DFT results

Formula  Symmetry  Case  Method  Remark  Mean radial displacement of the defect's first coordination shell (positive outward) [Å]  Largest atomic shift in the host crystal [Å]
Na₂LiIrCl₆  R3  neutral missing Ir atom, 40-site supercell  r²SCAN  -  0.399  0.927
Nb₃Mo₄  R3m  neutral missing Mo atom (next to 7 Mo and 7 Nb), 28-site supercell  r²SCAN  -  -0.001  0.030
Cs2PSe5  P-1  neutral Cs vacancy (8-fold site), 32-atom cell  r²SCAN  -  0.077  0.383
Ra₂IrNiO₆  Fm-3m  neutral missing O atom, 30-site supercell  r²SCAN  -  0.083  0.142
In₇GaP₃As₅  P1  neutral missing As atom (site 3 of 5), 32-site supercell  r²SCAN  -  -0.224  0.710
PVS₄  P-1  neutral missing vanadium atom, 36-site supercell  rVV10  -  0.082  0.469
MnFeSi₂  P2₁  neutral missing Mn atom, 32-site supercell  r²SCAN  -  -0.061  0.196
Nb₂Cr₃Al  R-3m  neutral Nb-on-Al antisite defect, 24-site supercell  r²SCAN  -  0.027  0.032
InAl₂P₂As  Cm  neutral As-on-P antisite defect (next to 3 Al and 1 In), 36-site supercell  r²SCAN  -  0.058  0.060
MnCO₃  P2/c  neutral missing C atom, 40-site supercell  r²SCAN  not the ground state  0.363  0.436
Mg4PdAg2  R-3m  neutral Mg-on-Pd antisite, 28-atom cell  r²SCAN  -  0.049  0.130
LaAlGe  P-6m2  neutral missing Al atom, 24-site supercell  PBEsol  -  -0.118  0.118
Co2CuAl2  I4/mmm  neutral Cu vacancy, 25-atom cell  PBEsol  -  -0.017  0.067
Ti₄GaGe₇  C2  neutral missing Ti atom (next to 10 Ge), 48-site supercell  r²SCAN  -  -0.068  0.106
Zr₄Co₇Ge₆  Im-3m  neutral Ge-on-Co antisite defect (6-fold site), 34-site supercell  r²SCAN  -  0.107  0.107
Mg₁₄InSn  P4/mmm  neutral missing Mg atom (site 1 of 5), 32-site supercell  r²SCAN  -  -0.013  0.039
TiHf2C2N  P3m1  neutral C-on-N antisite, 24-atom cell  r²SCAN  -  -0.015  0.022
ScSb3Se3Te3  Cm  neutral Te vacancy (site 1 of 3), 30-atom cell  HSE06+D3  -  -0.126  0.389
Sc4TiAs5  I4/m  neutral As vacancy (next to 4 Sc and 2 Ti), 40-atom cell  r²SCAN  -  0.105  0.215
Mg₄Rh₇As₆  Im-3m  neutral missing Rh atom (4-fold site), 34-site supercell  r²SCAN  -  -0.040  0.052
RaIn2P2  P63/mmc  neutral P-on-In antisite, 30-atom cell  r²SCAN  -  -0.096  0.181
Ti₃VC₂N₂  P4/mmm  neutral missing vanadium atom, 32-site supercell  r²SCAN  -  0.076  0.080
Ba₅RhAu₂  Pbam  neutral missing Ba atom (next to 2 Rh), 32-site supercell  r²SCAN  -  -0.098  0.449
Sr6CSeCl6  P4/mmm  neutral Cl vacancy (site 1 of 3), 28-atom cell  r²SCAN  -  -0.030  0.071
AuAg₂Sn  P4/mmm  neutral Au-on-Ag antisite defect, 32-site supercell  r²SCAN  -  0.006  0.033
Nb8As3P5  Amm2  neutral P vacancy (site 1 of 4), 32-atom cell  r²SCAN  -  0.034  0.071
W₃MoS₂Se₆  Cm  neutral S-on-W antisite defect (next to 6 Se), 24-site supercell  r2SCAN+D3(BJ)  -  0.046  0.111
Ti2NbMo5  I4/mmm  neutral Mo vacancy (next to 2 Mo, 2 Nb and 4 Ti), 32-atom cell  r²SCAN  -  -0.040  0.065
ordered Ta₀.₃₇₅Nb₀.₆₂₅P  P1  neutral Nb-on-Ta antisite defect (site 2 of 2), 32-site supercell  r²SCAN  -  0.004  0.007
BaPt2Zn2  I4/mmm  neutral Ba vacancy, 25-atom cell  r²SCAN  -  -0.031  0.113
RbVOBr4  C2  neutral O vacancy, 28-atom cell  r2SCAN+D3(BJ)  -  1.006  1.006
C15b YbCu₄In  -  neutral In-on-Yb antisite defect, 24-site supercell  r²SCAN  -  -0.024  0.038